Simulation summary

formula & space group & case & theory & result \\
\hline
BiOSe & I4/mmm & -1% uniaxial strain along [001] & PET-OMat-S (machine-learned potential) & strain energy 0.534 meV/atom; uniaxial tensile stress (negative in compression) -0.825 GPa \\
ZB InP & - & +2.4% uniaxial strain along [110], other dimensions held & r2SCAN+D3(BJ)-ATM & strain energy 5.501 meV/atom; uniaxial tensile stress (negative in compression) 2.829 GPa \\
β-cristobalite O$_2$Si & I-42d & -1% uniaxial strain along [110] & BKS (force field) & strain energy 0.281 meV/atom; uniaxial tensile stress (negative in compression) -0.406 GPa \\
rutile SnO2 & P42/mnm & -0.75% biaxial strain in the (100) plane & DFT (r2SCAN) & strain energy 1.361 meV/atom; mean in-plane stress σ$_∥$ (positive = tensile) -2.184 GPa \\
RuN2 & Pnnm & +3% uniaxial strain along [001] & SCAN & strain energy 8.684 meV/atom; uniaxial tensile stress (negative in compression) 10.55 GPa \\
ordered In$_{0.5}$Al$_{0.25}$Ga$_{0.25}$P$_{0.75}$As$_{0.25}$ & Cm & -1% biaxial strain in the (010) plane & DFT-PBEsol & strain energy 2.109 meV/atom; mean in-plane stress σ$_∥$ (positive = tensile) -1.457 GPa \\
Br$_2$CaCl$_4$SbTl & C2 & -3% uniaxial strain along [001] & MACE-MPA-0 (machine-learned potential) & strain energy 1.063 meV/atom; uniaxial tensile stress (negative in compression) -0.306 GPa \\
AcKSe$_2$ (actinium potassium selenide) & R-3m & -2% biaxial strain in the (0001) plane & DFT (r2SCAN) & strain energy 6.476 meV/atom; mean in-plane stress σ$_∥$ (positive = tensile) -1.522 GPa \\
Al$_2$BaO$_7$Sb$_2$ & R32 & +2.4% uniaxial strain along [11-20], other dimensions held & PET-OMat-S (machine-learned potential) & strain energy 3.623 meV/atom; uniaxial tensile stress (negative in compression) 2.678 GPa \\
Se & P3121 & +1.5% shear strain between [11-20] and [0001] & vdW-DF2 & strain energy 0.376 meV/atom; stress in shear 0.252 GPa \\
BaFSe$_2$Y & P4/mmm & -2% biaxial strain in the (001) plane & PET-MAD-S 1.6 (machine-learned potential) & strain energy 10.68 meV/atom; mean in-plane stress σ$_∥$ (positive = tensile) -3.240 GPa \\
B1 CaTe & - & -2.4% biaxial strain in the (001) plane & DFT-PBEsol & strain energy 13.02 meV/atom; mean in-plane stress σ$_∥$ (positive = tensile) -2.908 GPa \\
MgHfPtZn & F-43m & +0.75% biaxial strain in the (001) plane & MACE-MPA-0 (machine-learned potential) & strain energy 0.880 meV/atom; mean in-plane stress σ$_∥$ (positive = tensile) 1.094 GPa \\
GeSi$_2$ & Imma & -1% biaxial strain in the (001) plane & Tersoff (force field) & strain energy 1.946 meV/atom; mean in-plane stress σ$_∥$ (positive = tensile) -1.507 GPa \\
ordered BaMg$_{0.5}$Cd$_{0.5}$ZnSe$_3$ & C2/m & -0.8% biaxial strain in the (010) plane & DFT (r2SCAN) & strain energy 0.700 meV/atom; mean in-plane stress σ$_∥$ (positive = tensile) -0.544 GPa \\
ordered Sn$_{0.25}$Si$_{0.75}$ & P-3m1 & +4.5% uniaxial strain along [0001], other dimensions held & PET-OMAD-S (machine-learned potential) & strain energy 20.40 meV/atom; uniaxial tensile stress (negative in compression) 5.990 GPa \\
tetragonal O$_3$PbTi & - & +3.6% shear strain between [100] and [001] & DFT-PBEsol & strain energy 3.008 meV/atom; stress in shear 2.179 GPa \\
Mo-Pt compound MoPt$_2$ & Immm & -1% uniaxial strain along [100] & MEAM (force field) & strain energy 1.397 meV/atom; uniaxial tensile stress (negative in compression) -2.917 GPa \\
Ag$_2$KSbSe$_4$ & I-42m & -1% biaxial strain in the (100) plane & r2SCAN-L & strain energy -7.061 meV/atom; mean in-plane stress σ$_∥$ (positive = tensile) 0.306 GPa \\
GaSb-I & - & +4.5% shear strain between [110] and [001] & BLYP & strain energy 6.355 meV/atom; stress in shear 1.396 GPa \\
PbCdSn$_2$Se$_4$ (lead cadmium tin selenide) & C2/m & +3% biaxial strain in the (010) plane, other dimensions held & r2SCAN+rVV10 & strain energy 15.84 meV/atom; mean in-plane stress σ$_∥$ (positive = tensile) 2.801 GPa \\
zincblende BeSe & F-43m & +3% biaxial strain in the (001) plane, other dimensions held & DFT-PBEsol & strain energy 16.12 meV/atom; mean in-plane stress σ$_∥$ (positive = tensile) 4.888 GPa \\
TiPtSi & F-43m & +2% biaxial strain in the (110) plane & DFT-PBEsol & strain energy 11.75 meV/atom; mean in-plane stress σ$_∥$ (positive = tensile) 5.708 GPa \\
AgCuAsO4 & I-4 & +3% shear strain between [100] and [001] & SevenNet-0 (machine-learned potential) & strain energy 0.629 meV/atom; stress in shear 0.458 GPa \\